Calculated properties

According to r²SCAN, Rb₂PuF₇ [C2/c] has a total magnetic moment per atom of 0.30 Bohr magnetons per atom.